{"formula": "third saddle point along the reaction path for Si–Ge bond rupture by HF in water-solvated Si(GeH3)(OH)2-GeH3 (cluster model for SiGe)", "case": "6 further explicit waters, etchant at 1 mol/L, associative path; at this point: H transfer", "xc": "B3LYP-D4/C-PCM", "d(Si–Ge) for the bond to the leaving group [Å]": 4.099, "imaginary frequency magnitude [cm⁻¹]": 935}
{"formula": "the first transition state in the aqueous oxidation of the Si-Ge bond of Si(GeH3)(OH)2-GeH3 (a cluster model of SiGe) by HO2⁻", "case": "6 further explicit waters, etchant at 1 mol/L, multistep oxidation; at this point: Si-O forms", "xc": "B3LYP-D4/C-PCM", "d(Si–Ge) for the bond to the leaving group [Å]": 2.394, "imaginary frequency magnitude [cm⁻¹]": 117, "incipient Si–O bond length [Å]": 2.302, "angle between the forming bond and the leaving-group bond [°]": 78}